Compound & Space group & Method & Result \\
\hline
C16H16NO2Ru & P-1 & r2SCAN+rVV10 & nearest-neighbour H–C distance 1.08 Å; nearest-neighbour C–O distance 1.16 Å; nearest-neighbour N–C distance 1.34 Å; minimum C–C interatomic distance 1.39 Å; nearest-neighbour Ru–C distance 1.84 Å \\
RhAl3 & P63/mmc & DFT-r2SCAN & calculated band gap 0.00 eV \\
Ba$_{5}$SnTe$_{6}$ & C2/m, #12 & r2SCAN+rVV10 & band gap pressure coefficient -93.3 meV/GPa; calculated dE_g/d ln V 3.15 eV; calculated V(∂E$_{g}$^dir/∂V) 3.01 eV; bulk modulus 33.8 GPa \\
ordered Ga$_{0.5}$Al$_{0.5}$P & P-4m2, #115 & DFT-r2SCAN & effective mass of electrons 0.52 mₑ \\
Ba$_{2}$GaZrTe$_{5}$ & Cmc2$_{1}$, #36 & DFT-HSE06 & largest magnitude of the magnetisation integrated over one Zr-centred atomic sphere 0.44 μ_B \\
Cr$_{2}$Pd$_{8}$Ge & Immm, #71 & DFT-r2SCAN & average Bader charge of Cr 0.99 e; average Bader charge of Pd -0.32 e; average Bader charge of Ge 0.62 e \\
BeGeAsP & I212121 & r2SCAN+SOC & split-off energy Δ$_{so}$ 0.20 eV; SOC-induced valence-band spin splitting 0.00 meV; valence-band spin-splitting strength α$_{v}$ 0.06 eV Å; spin-orbit-induced spin splitting in the conduction band 12 meV \\
LaYPd4In2 & P-6m2 & DFT-r2SCAN & average Bader charge of La 1.54 e; average Bader charge of Y 1.76 e; average Bader charge of Pd -0.95 e; average Bader charge of In 0.25 e \\
SrMnFeC$_{2}$ & I-4m2, #119 & DFT-r2SCAN & Sr 4d contribution to N(E$_{F}$) in states per eV per Sr atom 0.12; Mn 3d contribution to N(E$_{F}$) in states per eV per Mn atom 0.27; Fe 3d contribution to N(E$_{F}$) in states per eV per Fe atom 0.46; C 2p contribution to N(E$_{F}$) in states per eV per C atom 0.082 \\
Cr$_{5}$Mn & Cmmm, #65 & DFT-r2SCAN & E$_{f}$ 0.03 eV atom⁻¹ \\
BaCuAs2 & Cmcm & DFT-r2SCAN & Ba 5d contribution to N(E$_{F}$) in states per eV per Ba atom 0.12; Cu 3d contribution to N(E$_{F}$) in states per eV per Cu atom 0.14; As 4s contribution to N(E$_{F}$) in states per eV per As atom 0.030; As 4p contribution to N(E$_{F}$) in states per eV per As atom 0.37 \\
Rb2LiPuF6 & Fm-3m & DFT-HSE06 & calculated band gap 4.05 eV \\
Sc$_{2}$BiTe & Pbcm, #57 & r2SCAN+rVV10 & nearest-neighbour Sc–Bi distance 2.97 Å; nearest-neighbour Sc–Te distance 2.97 Å \\
TiAu$_{4}$Zn & C2/m, #12 & DFT-r2SCAN & DOS at the Fermi level (SOC included) 0.35 per eV per atom \\
La$_{3}$InGe$_{2}$ & Immm, #71 & DFT-r2SCAN & average QTAIM atomic volume of La 25.2 Å³; average QTAIM atomic volume of In 29.3 Å³; average QTAIM atomic volume of Ge 34.5 Å³ \\
Ag7MnF12 & P-1 & r2SCAN+U & ρ 6.28 g/cm3 \\